O abstraction from HCHO* forming CH2* and O* on Ir(111) functionalized with 3.1 acac per nm², 1.61 nm² cell, acac: acetylacetonate; harmonic transition-state theory on optB88-vdW//rev-vdW-DF2 (remark: the same calculation in rev-vdW-DF2 missed its lab check on clean surfaces' barriers; the layer rearranges into a higher form than its reference, and a lower one may exist; the layer has a lower arrangement that the search missed; the barrier may be too high, as the path starts above the reactants' lowest state; the search may have missed a lower arrangement of the layer); log10 of the forward rate constant in s⁻¹ (200 °C) -3.4; log10 of the forward rate constant in s⁻¹ (300 °C) -0.6; log10 of the forward rate constant in s⁻¹ (400 °C) 1.4
the reaction Pt(PF3)2* → Pt(PF3)* + PF3* on Si-terminated PtSi(011) (axes b < a < c) precovered with 10.1 Si per nm², 1.58 nm² cell; RPBE//rev-vdW-DF2; activation barrier from the adsorbed reactant 0.45 eV; reverse activation barrier from the separately adsorbed products 0.11 eV
Pd in Fm-3m, I migration by the interstitial mechanism, under 1 bar each of HI and H2, as if the solution stayed dilute and no compound formed; RPBE + harmonic transition-state theory on rescaled r²SCAN geometries and vibrations (remark: not checked against measurements; run without spin, though r2SCAN would give the crystal moments; the small cell strains the interstitial, raising its energy; the small cell strains the saddle, raising its energy; one saddle of the network is mostly a move of host atoms, with an assumed prefactor); log10 of the permeability in atoms/(m s) (100 °C) -45.9; log10 of the permeability in atoms/(m s) (400 °C) -17.4; log10 of the permeability in atoms/(m s) (800 °C) -4.1
hexagonal Pd2Si in No. 189, titanium replacing palladium, the lowest of the inequivalent sites, rich limits set by the pure elements or spontaneous vacancies, ignoring other compounds; RPBE on r²SCAN geometries (remark: not checked against measurements); solution energy (Pd-rich, Ti from bulk Ti) 0.10 eV; solution energy (Si-rich, Ti from bulk Ti) -0.90 eV